Calculations on Li2MgSi in P63mc with DFT-LDA yield a formation energy per atom of -0.3 eV atom⁻¹.